First-principles data

the reaction SiH4* → SiH3* + H* on Ru(10-15) precovered with 5.9 Si per nm² (1.35 nm² cell) was studied in optB88-vdW//rev-vdW-DF2 (remark: the same calculation in rev-vdW-DF2 missed its lab check on clean surfaces' barriers; no saddle was found on the path), where its proposed-path E_max relative to infinitely separated product adsorbates equals 0.98 eV and its barrier along the proposed path, relative to the gas-phase reactant equals -1.74 eV.
Within r2SCAN+rVV10, wurtzite AlN with Zr on 6.25% of the cation sites and compensating vacancies on 2.08% of the cation sites ((0001) film at +2% biaxial strain, one quasi-random Al44Zr3N48 cell, lowest unconstrained path found for polarization reversal in 48 formula units) is found to have a V‡ per cation site of 21.82 Å3, a lattice parameter ratio c/a of the transition-state structure of 1.521 and a calculated band gap (at the transition state) of 2.74 eV.
A V_O-F_O pair in α-quartz germania (P3_121) (lowest formation energy configuration for each q) was studied in r²SCAN (remark: not checked against measurements), where its min eig(Pij), elastic dipole tensor, q = -1, EF − E_VBM = 0 (positive for expansion) equals -8.8 eV, its second-largest principal value of the elastic dipole tensor Pij at q = -1 with the Fermi level at the valence band edge (positive sign for expansion) equals -2.6 eV and its largest elastic dipole eigenvalue at charge -1, Fermi energy at the valence-band maximum (positive if the lattice expands) equals 0.2 eV.
Within r2SCAN on HSE06 geometries, Hf on La's site next to a vacancy of O in hexagonal La2O3 (P-3m1) (charge 0, spin 1/2, on the O site with 4 La at a mean 2.39 Å, about Cs symmetry, nucleus: La with 7 O at 2.37 to 2.88 Å, 3.75 Å from the atom with the most spin, mean of 2 alike) (remark: hardly checked against measurements for such a metal; this charge is never the stable one; the orbital term is left out, and may be large; the isotropic part lacks core polarization) is found to have an isotropic HFCC for lanthanum-139 of -14.7 MHz and an anisotropic HF constant b of ¹³⁹La (defined by A∥ = a + 2b) of 2.37 MHz.
SiH2I2 adsorbed on Si-terminated CoSi2(111) precovered with 1.3 iPr-amd per nm² (1.49 nm² cell, iPr-amd: N,N'-diisopropylacetamidinate) was studied in r2SCAN+rVV10//rev-vdW-DF2 (remark: the same calculation in rev-vdW-DF2 missed its lab check on clean surfaces; the clean surface's cell may differ in width), where its change in adsorption energy relative to the clean surface (positive = weaker binding) equals 0.00 eV.
The reaction O-SiMe3* + Ta(NMe2)5 → O-Ta(NMe2)4* + SiMe3(NMe2) (inhibitor's displacement; following O-H* + SiMe3(NMe2) → O-SiMe3* + HNMe2; the grafted Si is bonded to one O of the surface) on α-cristobalite SiO2(101) with 4.9 single Si-OH groups per nm² (slab model with a 1.63 nm² lateral cell) was studied in RPBE//r2SCAN+rVV10 (remark: not checked against measurements), where its E_ads of the unreacted molecule (negative = bound) equals 0.62 eV, its net reaction energy including product desorption, from separated reactants to separated products equals 0.44 eV, its best-site reaction energy including product desorption, from separated reactants to separated products (best of the sites found) equals 0.36 eV, its pre-desorption reaction energy, from separated reactants to adsorbed products equals 1.05 eV and its energy of desorption of the gaseous product equals -0.60 eV.
Within r2SCAN+rVV10, a surface Ti atom (bonded to 6 O; 1.5 Å below the adsorbate-free surface's top heavy atom; one of 2 alike) beside intact adsorbed HfBr4 on OH-terminated anatase TiO2(001) (4.7 terminal OH nm⁻²) (adsorbed at an areal density of 0.78/nm²) (remark: the real surface's full reconstruction is left out) is found to have a smallest bonded Ti–O distance of 1.82 Å and a largest bonded Ti–O distance of 2.13 Å.
Within B3LYP-D4/C-PCM with no outer waters, [Mg(H3SiO4)(OH)(H2O)4](aq) (octahedral, singlet, ligand bound by 1 O, protonated at O ×3; ligand, in any protonation state: silicate) is found to have an O–H distance for the bond involving the most positive hydrogen atom of 0.970 Å, a zero-point vibrational energy of 413.3 kJ mol⁻¹ and a coordination number of Mg of 6.